Computed values

r2SCAN molecular dynamics run on pristine Si(100) in the p(2×2) buckled-dimer reconstruction after an uptake of 3.4 Br atoms nm⁻², recoil ejection of SiBr from the surface, 17.28 eV of recoil energy imparted along the outward normal to the entire SiBr moiety, attached via 3 Si–Si bonds with its Si lying 2.08 Å beneath the topmost atom, 1.18 nm² simulation cell, 0 K, single run finished: restoring force on the SiBr group at t = 9.41 fs = 3.34 eV/Å, restoring force on the SiBr group at t = 19.28 fs = 4.50 eV/Å, restoring force on the SiBr group at t = 29.45 fs = 3.64 eV/Å, restoring force on the SiBr group at t = 40.01 fs = 2.10 eV/Å, restoring force on the SiBr group at t = 52.92 fs = 1.76 eV/Å, restoring force on the SiBr group at t = 64.63 fs = 1.51 eV/Å